First-principles data

With r2SCAN+rVV10, we obtain for HCl-adsorbed β-Ga<sub>2</sub>O<sub>3</sub>(010) (rearranged, initially clean, 7.3 molecules/nm²) (cell area 1.37 nm²) (remark: a rebuilt layer, which a real surface needn't reach) a mean Bader charge before modification of surface O bonded to 1 H of the added atoms of -1.27 e, a mean net atomic charge (Bader) after modification, surface O with 1 added H neighbors of -1.29 e, a pre-modification average O–Ga back-bond distance (bonds that remain unbroken) at surface O sites that bind 1 added H of 1.902 Å and a mean bond distance from surface O carrying 1 added H to its back-bonded Ga neighbors, intact bonds, after modification of 1.898 Å. With PBEsol on r2SCAN geometries, we obtain for vacancy-mediated migration of Zn in HfN (space group #225) (on the Hf sublattice, in a pair with one Hf vacancy) (remark: not checked against measurements; activation energies built on it missed their lab check) a 3D migration barrier of 3.92 eV and a highest saddle-point energy for solute jumps, relative to the most stable solute–vacancy pair of 0.59 eV. Calculations on the gas-phase reaction GeMe3Cl → GeMe2Cl + Me with PBE0-D3(BJ) yield a BDE at 298 K of 326.6 kJ mol⁻¹ and a reaction entropy at 298 K and 1 bar of 171 J/(mol K). With r2SCAN+rVV10, we obtain for sphalerite-structure Ga<sub>0.75</sub>Sc<sub>0.25</sub>N:Lu (4.17 at.% of cations) (fully relaxed, single Ga<sub>34</sub>Sc<sub>12</sub>Lu<sub>2</sub>N<sub>48</sub> SQS) a cell volume normalised by the number of cation sites of 24.47 Å^3. With vdW-DF2, we obtain for pyrrole adsorbed on TiN(111), with a full layer of O in the places of the next N (molecular adsorption, coverage 1.08 nm⁻²) (remark: an idealized termination; a bond of the surface opens) a shortest adsorbate–surface C–Ti distance of 2.41 Å. Calculations on the gas-phase dissociative ionization e⁻ + AlBr3(thf) → AlBr2(thf) + Br⁺ + 2 e⁻ (thf: tetrahydrofuran) with PBE0-D3(BJ)//ωB97X-D3(BJ) (remark: not checked against measurements) yield a thermodynamic threshold energy at 0 K of 16.23 eV. Calculations on an In atom (bonded to 6 O; 3.55 Å from the defect) at interstitial H (charge -1; as a hydroxyl; nearest metals In at 2.6 Å, In at 2.6 Å, In at 2.7 Å, Ga at 2.8 Å and In at 2.8 Å) in In-Ga-Zn oxide (amorphous, 2:2:1 metal atomic ratio) with DFT (r2SCAN) (remark: not checked against measurements; a learned potential made the glass; it may ionize in a larger cell; metals trap two of the electrons, and in HSE06 such forms are almost never as stable as charge +1; without the cell's charged background, about 0.2 eV higher per unit of positive charge; with the core hole its sign may differ) yield an In 1s binding energy shift in the initial-state approximation, relative to the In mean in the pristine film of -0.29 eV and a change in the atom's initial-state In 1s binding energy on introducing the defect of 0.00 eV. With DFT-PBEsol, we obtain for a cluster of 3 In atoms on α-cristobalite SiO<sub>2</sub>(101) with 4.9 surface F per nm² (lowest-energy geometry found, no chemical reaction with the support) (remark: the same calculation in r2SCAN+rVV10 missed its lab check; rests on an intact structure that is metastable against reacting with the surface) an E<sub>b</sub>/n relative to isolated adatoms (positive = attractive) of 0.99 eV, a detachment energy of one atom to an isolated adatom of 1.67 eV and a binding energy per atom relative to free atoms (positive = bound) of 1.16 eV. With PBE0-D3(BJ)//ωB97X-D3(BJ), we obtain for the gas-phase dissociation HfMe(NMe2)2 → HfMe(NMe2) + NMe2 (remark: not checked against measurements; the spin-orbit correction may lower a closed shell slightly too much) a bond dissociation energy at 0 K of 3.91 eV. Calculations on Fe incorporated on the In sublattice in c-In<sub>2</sub>O<sub>3</sub> (lowest-energy structure taken separately for each charge) with hybrid DFT (HSE06) (remark: not checked against measurements) yield a defect relaxation volume for q = 0 of -6.8 Å^3. Calculations on the reaction Br* + H* → HBr (ligand's removal by adsorbed hydrogen; following HBr → Br* + H*) on clean Ru(0001) (surface supercell of 1.01 nm²) with r2SCAN+rVV10 yield a ZPE correction to the barrier of -0.04 eV and a zero-point vibrational energy (ZPVE) correction to the reaction energy for forming the separated products of -0.03 eV. Calculations on the aqueous oxidation of the Si-H bond of Si(SiH3)2F-H (a cluster model of silicon) by peracetic acid (3 further explicit waters, etchant at 1 mol/L, multistep oxidation) with ωB97M-V/SMD//B3LYP-D4 (remark: this method missed its lab check; the change with temperature is unreliable) yield a maximum Gibbs energy rise from the reactants or any minimum to a later transition state at 80 °C of 97.6 kJ mol⁻¹ and a log₁₀(k<sub>TST</sub>/s⁻¹) per bond (80 °C, [etchant] = 1 M) of -1.6.